First-principles data

WSi2N4/tin selenide heterobilayer / r2SCAN+rVV10 with HSE06 band edges / ΔE_c (WSi2N4 relative to SnSe): 0.139 eV
Mg2Au on ZnO(10-10) / r2SCAN meta-GGA / interface energy per unit area: -2.61 J/m^2
junction between CdMgS (Cd fraction 0.125) and GeSn (Sn fraction 0.09375), (110) orientation, at the in-plane lattice constant of GaAs / HSE06 + spin-orbit coupling (remark: this method failed a lab check: barrier for electrons) / ΔE_c (Ge0.90625Sn0.09375 relative to Cd0.125Mg0.875S): -0.507 eV
junction between GaAs0.125P0.625Sb0.25 and AlGaAs (Al fraction 0.25), (110) orientation, at the in-plane lattice constant of GaAs / HSE06 + spin-orbit coupling / ΔE_c (Al0.25Ga0.75As relative to GaAs0.125P0.625Sb0.25): -0.157 eV / ΔE_v (GaAs0.125P0.625Sb0.25 relative to Al0.25Ga0.75As): 0.233 eV / calculated band gap E_g of GaAs0.125P0.625Sb0.25: 1.548 eV / calculated band gap E_g of Al0.25Ga0.75As: 1.624 eV
I4/mmm In(110) on Fm-3m SrTe(100) / r2SCAN+rVV10 / minimum atom–atom distance between film and substrate: 3.31 Å / interface dipole potential step ΔV: 0.66 eV
ScNiBi(110) [F-43m]/InGaSb2(100) [P-4m2] [zincblende (110)] interface / r2SCAN+rVV10 / W_sep: 1.84 J/m^2 / minimum atom–atom distance between film and substrate: 2.53 Å / interface dipole potential step ΔV: -0.23 eV
aluminum antimonide (110) [F-43m]/cadmium tin phosphide (101) [I-42d] interface / r2SCAN+rVV10 with HSE06 band edges / ΔE_v (AlSb relative to CdSnP2): 0.89 eV / ΔE_c (AlSb relative to CdSnP2): 1.24 eV
P-4m2 AlInP2(100) [zincblende (110)] on C2/m As2Te3(201) / r2SCAN+rVV10 / W_sep: 0.29 J/m^2 / minimum atom–atom distance between film and substrate: 2.47 Å / interface dipole potential step ΔV: 0.49 eV
Sc5Si3 on Si(111), with segregated B / r2SCAN with HSE06 band edges (remark: this method failed its lab check) / Φ_Bn: 0.38 eV / Φ_Bp: 0.74 eV
calcium titanate (001) [Pnma]/zinc monoarsenide (010) [Pbca] interface / r2SCAN+rVV10 / W_sep: 0.71 J/m^2 / minimum atom–atom distance between film and substrate: 1.97 Å / interface dipole potential step ΔV: -0.91 eV
tin deposited on a-HfSiO4 / r2SCAN with HSE06 band edges (remark: a learned potential made the glass; doubtful) / Φ_Bp: 4.17 eV
NbAu2(11-20) [P6/mmm]/zirconium oxysulfide (110) [P213] interface / r2SCAN+rVV10 / minimum atom–atom distance between film and substrate: 2.09 Å / interface dipole potential step ΔV: 0.59 eV
dimolybdenum nitride (001) [I41/amd]/Y5Ge3(10-10) [P63/mcm] interface / r2SCAN+rVV10 / W_sep: 2.85 J/m^2 / minimum atom–atom distance between film and substrate: 2.38 Å / ΔΦ (Mo2N relative to Y5Ge3): -0.49 eV
Pm-3m TmIn3(110) on Ia-3 Gd2O3(110) / r2SCAN+rVV10 (remark: this method failed a lab check: work of separation) / W_sep: 1.36 J/m^2
GaS on ZrS3 / HSE06 with r2SCAN's spin-orbit shift / calculated band gap E_g of ZrS3: 2.013 eV / calculated band gap E_g of GaS: 3.297 eV
Im-3m Cs(110) on Fddd Sc2Se3(111) / r2SCAN+rVV10 with HSE06 band edges (remark: this method failed a lab check: a barrier's change between two metals on one substrate) / Φ_Bn: 0.15 eV / Φ_Bp: 1.10 eV
CuPd(110)/β-YF3-structured yttrium fluoride (001) interface / r2SCAN+rVV10 / equilibrium interfacial distance d_0: 2.16 Å
tungsten(110) [Im-3m]/zinc selenide (110) [F-43m] stack / r2SCAN+rVV10 with HSE06 band edges (remark: this method failed a lab check: a barrier's change between two metals on one substrate) / Φ_Bn: 0.24 eV / Φ_Bp: 2.10 eV
barium fluoride (111) [Fm-3m]/rubidium iodide (100) [Fm-3m] interface / r2SCAN+rVV10 with HSE06 band edges / ΔE_v (BaF2 relative to RbI): -3.10 eV / ΔE_c (BaF2 relative to RbI): 1.13 eV
molybdenum disulfide monolayer/indium(101) / r2SCAN+rVV10 / work per unit area to rigidly separate the interface: 0.454 J/m^2 / monolayer–substrate separation: 3.131 Å / contact work function: 3.922 eV / VL shift on addition of the two-dimensional layer: 0.575 eV
Pd(111) on SnO2(110) (rutile structure) / r2SCAN+rVV10 with HSE06 band edges / Φ_Bn: 0.32 eV
4H-SiC covered by a-Si0.9Zn0.1O1.9 / r2SCAN with hybrid band edges (remark: a learned potential made the glass; this method failed a lab check: barrier for electrons) / ΔE_c (Si0.9Zn0.1O1.9 relative to 4H-SiC): 2.182 eV
Al0.25Ga0.75As0.8125P0.1875/GaAs on GaAs(110) / HSE06 + spin-orbit coupling / ΔE_c (GaAs relative to Al0.25Ga0.75As0.8125P0.1875): -0.229 eV / ΔE_v (Al0.25Ga0.75As0.8125P0.1875 relative to GaAs): -0.208 eV / calculated band gap E_g of Al0.25Ga0.75As0.8125P0.1875: 1.742 eV / calculated band gap E_g of GaAs: 1.304 eV
titanium disilicide (010) [Cmcm]/BiGaO3(100) [Pcca] stack / r2SCAN+rVV10 with HSE06 band edges (remark: this method failed a lab check: a barrier's change between two metals on one substrate) / Φ_Bn: 0.60 eV / Φ_Bp: 2.34 eV